[r2SCAN] amorphous InGaZnO4 with a low mass density of 5.24 g cm⁻³, Ga atom (bonded to 4 O; 2.46 Å from the defect) at interstitial H (charge -1; as a hydroxyl; nearest metals Ga at 2.5 Å, Zn at 2.5 Å, In at 2.7 Å, Zn at 3.0 Å and In at 3.1 Å) (remark: not checked against measurements; a learned potential made the glass; it may ionize in a larger cell; metals trap two of the electrons, and in HSE06 such forms are almost never as stable as charge +1; includes a lasting rearrangement of the glass; without the cell's charged background, about 0.2 eV higher per unit of positive charge; with the core hole its sign may differ): initial-state Ga 1s binding-energy shift (relative to its element's mean in the defect-free film) = -0.05 eV, initial-state Ga 1s binding-energy shift (relative to the same atom without the defect) = 0.16 eV